DFT results

According to r²SCAN+rVV10, Ni1 P1 Si1 in F-43m (at the lattice parameters of NiAlP) has a density of electronic states g(E) within roughly 0.2 eV on either side of the Fermi level of 0.520 states/eV per atom, an average v_F of 5.715 10⁵ m/s, a largest atomic spin magnetic moment of 0.000 μB, an unscreened plasma energy averaged over polarisation directions of 6.157 eV and a mean ρ_0 × λ over crystal directions of 8.349 10⁻¹⁶ Ω m².
At the LDA level, Hg1 Pb1 Se2 in P-4m2 (under biaxial strain of +1% in the (110) plane) shows a volume of 32.4 A^3/atom.
At the HISS level, Al1 As3 Ga4 N2 in C2 (at 16 gigapascals) shows a calculated smallest valence-to-conduction band gap at the same k-point of 1.946 eV.
At the HISS level, Al1 Pd2 in I4/mmm (at the lattice parameters of AlAu2) shows a calculated band gap of 0.00 eV.
At the r²SCAN+D3(BJ) level, S3 Se2 Te1 Zr3 in P3m1 (-2.4% biaxial strain in (0001), no Poisson relaxation) shows a mean NN distance of 2.623 Å, a shortest center-to-vertex distance in the Se coordination polyhedron of 2.637 Å and a largest Se–ligand distance in the first coordination shell of 2.680 Å.
At the PBEsol level, Ag2 Cu1 Si1 Te4 in I-42m (ε_[001] = +1%, uniaxial) shows a volume of 27.8 A^3/atom.
According to r²SCAN50, B2PSb in R3m (+4.5% biaxial strain in the (11-20) plane) has a calculated band gap of 2.53 eV.
According to r2SCAN, ScIn2AlN4 in R-3m (+3.6% biaxial strain in the (0001) plane) has an E(ε) − E(0) of 40.18 meV atom⁻¹ and an average of the two in-plane principal stresses (tension taken as positive) of 15.21 GPa.
At the HSE06 level, AuCd-type NbPt (ε_[001] = +1.6%, uniaxial) shows a calculated band gap of 0.00 eV. As measured, unstrained NbPt (phase not stated) has a band gap of 0 eV (a metal, no gap).
At the r2SCAN level, Hf1 Nb1 Sn1 Ti1 in P4mm shows a density of electronic states g(E) within roughly 0.2 eV on either side of the Fermi level of 0.654 states/eV per atom and an average v_F of 3.951 10⁵ m/s.
At the PBEsol level, Ca2 Ge1 Si1 in Amm2 shows a density of electronic states g(E) within roughly 0.2 eV on either side of the Fermi level of 0.471 states/eV per atom, an average v_F of 3.571 10⁵ m/s, a G_Hill of 39.15 GPa, a Hill Young's modulus E_H of 94.53 GPa, an unscreened plasma energy averaged over polarisation directions of 3.037 eV and a mean ρ_0 × λ over crystal directions of 25.38 10⁻¹⁶ Ω m².
At the PBEsol level, Ge1 Mg2 P4 Si1 in I-4 (remark: without LO-TO splitting) shows a highest Γ-point phonon frequency of 469 cm⁻¹.
According to r²SCAN+D3(BJ), As2 Ca1 S4 in R-3m has a formation enthalpy of -0.74 eV per atom.
According to r2SCAN, MgSc2In in C2/m has a volume of 22.4 A^3/atom.
At the MACE-MPA-0+D3(BJ) (machine-learned potential) level, MgZnGeO4 in Imma shows a G_Hill of 70.53 GPa, a Hill Young's modulus E_H of 182.8 GPa, a Γ-point frequency of the computational cell's topmost phonon branch of 658.8 cm⁻¹, a polycrystalline Poisson's ratio ν (Hill average) of 0.296, a polycrystalline longitudinal sound velocity of 6.907 km/s and a polycrystalline transverse sound velocity of 3.718 km/s.
According to r2SCAN, HfTiBS in P-3m1 has a density of electronic states g(E) within roughly 0.2 eV on either side of the Fermi level of 0.445 states/eV per atom.
At the PBEsol level, In2AlP2Sb in Cm shows an average electron effective mass of 0.06 m_e.
At the r²SCAN+D3(BJ) level, In2SnSi3O11 in P1 (remark: doubtful) shows a hole effective mass (harmonic mean over directions) of 5.279 m_e.
According to r2SCAN, B1 Ga2 In1 P4 in Cm has a Γ-point frequency of the computational cell's topmost phonon branch of 679.1 cm⁻¹.
According to r2SCAN, Gd1 Ru2 in Fd-3m (remark: not the ground state) has a density of electronic states g(E) within roughly 0.2 eV on either side of the Fermi level of 1.016 states/eV per atom, a degree of spin polarisation around E_F of -23.13 % and a largest atomic spin magnetic moment of 7.158 μB.
At the r²SCAN+SOC level, Br3 Ru1 in C2/m shows a total magnetic moment per atom of 0.25 μB per atom.
At the HSEsol level, Al4N3As in Pmm2 (remark: without LO-TO splitting) shows a highest Γ-point phonon frequency of 700 cm⁻¹.
According to BEEF-vdW, Mg2 Pd1 in I4/mcm (remark: without LO-TO splitting) has a highest Γ-point phonon frequency of 269 cm⁻¹.
According to PBEsol, As1 Ga2 In1 Sb2 in P3m1 (under biaxial strain of -3% in the (10-10) plane) has a calculated band gap of 0.00 eV.